DFT results

amorphous phase of In-Ga-Zn-O with 1:3:6 cation stoichiometry, O atom (neighbours Ga at 1.81 Å (which has 3 O), Ga at 1.86 Å (5 O), Zn at 2.00 Å (4 O); 3.15 Å from the defect) at an O vacancy (charge +1; the missing O was bonded to 2 Ga and 1 Zn; nearest metals Ga at 1.6 Å, Ga at 1.8 Å, Zn at 2.5 Å, Ga at 3.4 Å and Zn at 3.5 Å)
functional: r²SCAN
remark: a learned potential made the glass; this form is never the stable one in HSE06
s-orbital spin population in the atom's PAW sphere: 0.002 electrons
on-site p spin magnetisation within the PAW radius: 0.063 electrons

amorphous InGaZnO4 (cooled at 3 K/ps), Ga atom (neighbours O at 1.83, 1.84 and 1.88 Å; nearest metal Zn at 2.97 Å; 1.6 Å from the defect) with the most spin in its sphere at an O vacancy (charge +1; the missing O was bonded to 2 Ga and 1 Zn; nearest metals Ga at 1.6 Å, Zn at 1.7 Å, Ga at 2.1 Å, Zn at 3.6 Å and Zn at 3.6 Å)
functional: r²SCAN
remark: a learned potential made the glass; this form is never the stable one in HSE06
s-orbital spin population in the atom's PAW sphere: 0.075 electrons
on-site p spin magnetisation within the PAW radius: 0.102 electrons
local d spin magnetization in the PAW sphere: 0.009 electrons

amorphous In-Ga-O with In:Ga = 1:5, O atom (neighbours Ga at 1.80 Å (which has 3 O), Ga at 1.91 Å (5 O), In at 2.28 Å (6 O); 2.0 Å from the defect) at an O vacancy (charge +1; the missing O was bonded to 3 Ga; nearest metals Ga at 1.7 Å, Ga at 1.9 Å, Ga at 2.2 Å, Ga at 3.4 Å and Ga at 3.5 Å)
functional: LAK on r2SCAN geometries
remark: a learned potential made the glass; this form is never the stable one in HSE06
s-orbital spin population in the atom's PAW sphere: 0.005 electrons
on-site p spin magnetisation within the PAW radius: 0.071 electrons

Ga2O3 (amorphous), Ga atom (neighbours O at 1.91, 1.94, 1.94, 2.00 and 2.08 Å; nearest metal Ga at 2.84 Å; 5.34 Å from the defect) at interstitial H (charge 0; as a hydroxyl; nearest metals Ga at 2.2 Å, Ga at 2.6 Å, Ga at 2.7 Å, Ga at 2.7 Å and Ga at 2.7 Å)
functional: LAK on r2SCAN geometries
remark: a learned potential made the glass; this form is never the stable one in HSE06
s-orbital spin population in the atom's PAW sphere: 0.004 electrons
on-site p spin magnetisation within the PAW radius: 0.003 electrons
local d spin magnetization in the PAW sphere: 0.001 electrons

amorphous phase of In-Ga-Zn-O with 2:3:1 cation stoichiometry, In atom (neighbours O at 2.13, 2.16, 2.16 and 2.25 Å; nearest metal In at 3.29 Å; 2.28 Å from the defect) with the most spin in its sphere at an O vacancy (charge +1; the missing O was bonded to 2 In and 1 Ga; nearest metals In at 2.3 Å, In at 2.4 Å, Ga at 2.9 Å, In at 3.0 Å and Zn at 3.4 Å)
functional: r²SCAN
remark: a learned potential made the glass; it may ionize in a larger cell; this form is never the stable one in HSE06
s-orbital spin population in the atom's PAW sphere: 0.181 electrons
on-site p spin magnetisation within the PAW radius: 0.057 electrons
local d spin magnetization in the PAW sphere: -0.002 electrons

In2O3 (amorphous), In atom (neighbours O at 2.04, 2.14 and 2.17 Å; nearest metal In at 3.27 Å; 1.9 Å from the defect) with the most spin in its sphere at an O vacancy (charge +1; the missing O was bonded to 4 In; nearest metals In at 1.9 Å, In at 2.2 Å, In at 2.2 Å, In at 2.7 Å and In at 4.0 Å)
functional: r²SCAN
remark: a learned potential made the glass; it may ionize in a larger cell; this form is never the stable one in HSE06
s-orbital spin population in the atom's PAW sphere: 0.112 electrons
on-site p spin magnetisation within the PAW radius: 0.078 electrons
local d spin magnetization in the PAW sphere: 0.004 electrons

amorphous In-Ga-Zn oxide (In:Ga:Zn = 1:3:2), Ga atom (neighbours O at 1.81, 1.84 and 1.88 Å; nearest metal Zn at 2.93 Å; 1.62 Å from the defect) with the most spin in its sphere at an O vacancy (charge +1; the missing O was bonded to 1 In, 1 Ga and 2 Zn; nearest metals Ga at 1.6 Å, Zn at 1.8 Å, In at 2.6 Å, Zn at 2.8 Å and Ga at 3.4 Å)
functional: LAK on r2SCAN geometries
remark: a learned potential made the glass; this form is never the stable one in HSE06
s-orbital spin population in the atom's PAW sphere: 0.110 electrons
on-site p spin magnetisation within the PAW radius: 0.112 electrons
local d spin magnetization in the PAW sphere: 0.003 electrons

amorphous In-Ga-O with In:Ga = 1:1, In atom (neighbours O at 2.11, 2.12, 2.15, 2.16, 2.21 and 2.43 Å; nearest metal Ga at 2.94 Å; 4.99 Å from the defect) at an O vacancy (charge +1; the missing O was bonded to 1 In and 2 Ga; nearest metals Ga at 1.7 Å, In at 1.9 Å, Ga at 2.6 Å, Ga at 3.3 Å and In at 3.4 Å)
functional: r²SCAN
remark: a learned potential made the glass; this form is never the stable one in HSE06
s-orbital spin population in the atom's PAW sphere: 0.002 electrons
on-site p spin magnetisation within the PAW radius: 0.001 electrons
local d spin magnetization in the PAW sphere: 0.001 electrons